Computed values

TiTa2Si2 (P4/mbm) | optB88-vdW (remark: doubtful: it includes the strain energy of another functional's geometry) | formation energy per atom: -0.56 eV/atom
HfAgCuIn (F-43m), (110) surface, 13.8 Å film | PET-OMAD-S (machine-learned potential) (remark: doubtful: the cells may differ in a second way, such as a distortion that only some of them made, so their differences needn't come from the stated change) | surface energy per unit area: 1.25 J/m2
PtY2Si (P2_1/m, no. 11) | hybrid DFT (HSE06) (remark: doubtful: it includes the strain energy of another functional's geometry) | formation energy per atom: -1.18 eV/atom
(10-11) Fe2Sb3 surface (R-3c, no. 167), 5.2 Å thick film | PBEsol+DMFT | long-time d-shell moment in the paramagnet (maximum over sites): 2.156 μ_B | max. instantaneous d moment: 2.486 μ_B
(11-20) ZrHfAsP surface (P-3m1, no. 164), 5.5 Å thick film | DFT (r2SCAN) | average nearest-neighbor distance ⟨d_NN⟩: 2.517 angstrom | vertical distance between the film's topmost and bottommost nuclei: 4.014 angstrom | minimum interatomic distance: 2.429 angstrom
GaCuDy2 (P4/mmm, no. 123) | DFT (r2SCAN) (remark: not the ground state) | magnetic moment per atom: 2.47 μB per atom
BaAuGe (P213), Sb substituting for Ge, 1 in 8 | hybrid DFT (HSE06) | near-Fermi-level density of states (DOS, window half-width ≈ 0.4 eV): 0.382 states/eV per atom
(100) AlPd7Ge2 surface (I4/mmm, no. 139), 8.0 Å thick film | DFT-PBEsol | near-Fermi-level density of states (DOS, window half-width ≈ 0.2 eV): 0.378 states/eV per atom